Q: What does HSE06 give for Ag2HgS3SeSn in Cm?
A: The calculated minimum direct energy gap is 0.83 eV, the calculated Eg^SOC is 0.82 eV, the mass per unit volume is 5.73 g/cm³ and the E_compound − E_competing phases is 6 meV/atom.